First-principles data

Calculations on V substituting for Ca in titanite-type CaGe2O5 (C2/c) (1 in 4) with DFT-LDA yield a calculated widest gap near the Fermi level of 2.481 eV and a calculated gap between filled and empty levels of 0.000 eV.
Calculations on Cr substituting for Mn in YMn2Si2 (I4/mmm) (1 in 10) with PBEsol+DMFT yield a largest lasting moment of a d shell in the paramagnet of 1.874 μB and a largest instantaneous moment of a d shell of 2.561 μB.
With r²SCAN+SOC, we obtain for rhodium (Rh) (R-3m) a calculated band gap of 0.00 eV. When Rh (phase not stated) is measured, the band gap is 0 eV (a metal, no gap).
Calculations on neutral Al on the As site (AlAs) (next to 1 Al, 1 Ga and 2 In) in In2GaAl3As6 (P31m) (supercell of 36 atoms) with HSE12s yield a calculated widest gap near the Fermi level of 0.539 eV, a net spin moment of the cell of 2 μB and a largest spin moment on one atom of 0.270 μB.
With HSE03, we obtain for Fe3As(0001) (P6_3/mmc) (8.4 Å thick) (remark: doubtful: it includes the strain energy of another functional's geometry) a surface energy of 1.14 J/m².
With DFT-LDA, we obtain for Ta2WC3(110) (I4/mmm) (8.8 Å thick) (remark: doubtful: it includes the strain energy of another functional's geometry) a surface energy of 1.84 J/m².
With r²SCAN, we obtain for an O-on-S substitution (OS) (site 1 of 3) in Ag2CdSiS4 (Pmn2_1) (1 of 16 replaced) a substitution energy of -1.57 eV.
Calculations on a Zn-on-Cr substitution (ZnCr) in a sheet of CrPS3Te (1 of 6 replaced) with r²SCAN yield a calculated widest gap near the Fermi level of 0.643 eV and a calculated gap between filled and empty levels of 0.253 eV.
With GGA-PBEsol, we obtain for a slab model of the (10-10) surface of TiCr2 (thickness ~8 Å, Fe replacing the outermost Cr atoms) a density of states within about 0.2 eV of the Fermi level of 1.165 states/eV per atom, a spin polarisation near the Fermi level of -1.71 % and a largest spin moment on one atom of 1.307 μB.
With HSE06+D3(BJ), we obtain for TaW3S2Se6 (Pm) a density of states within about 0.4 eV of the Fermi level of 0.186 states/eV per atom.
Calculations on a neutral Ir monovacancy (VIr) in Ti2Ir6B (Fm-3m) (supercell of 36 atoms) with HISS yield a density of states within about 0.4 eV of the Fermi level of 0.234 states/eV per atom.
Calculations on a neutral S monovacancy (VS) (site 1 of 5) in SnPt4S10 (C2/m) (pure-element reservoirs, 30-atom supercell) with rVV10 yield a formation energy of 2.03 eV.
Calculations on Pb substituting for Nb in TaNbW2 (F-43m) (1 in 8) with HISS (remark: doubtful) yield a density of states within about 0.4 eV of the Fermi level of 0.562 states/eV per atom.
Calculations on BaRu2O6 (Pbam) with SevenNet-l3i5 (machine-learned potential) yield a shear modulus (Hill average) of 50.93 GPa, a Young's modulus (Hill average) of 134.6 GPa, a Poisson's ratio (Hill average) of 0.321, a longitudinal speed of sound in a polycrystal of 5.660 km/s, a transverse speed of sound in a polycrystal of 2.904 km/s and an elastic Debye temperature of 408.7 K.
Calculations on Sc3InGa2N6 (Amm2) with DD-RSH-CAM yield a calculated widest gap near the Fermi level of 2.189 eV and a calculated gap between filled and empty levels of 2.189 eV.
With GGA-PBEsol, we obtain for Mg2HfTi3O10 (Cm) a shear modulus (Hill average) of 70.02 GPa, a Young's modulus (Hill average) of 184.1 GPa and a Poisson's ratio (Hill average) of 0.315.